First-principles data

Task: estimate the HSEsol result for AgAl27Sn14Te14 (silver aluminum tin telluride) (space group P1).
Answer: theoretical energy gap 0.85 eV

Task: estimate the r²SCAN+rVV10 result for LuAcS3 (space group Pnma).
Answer: theoretical energy gap 1.00 eV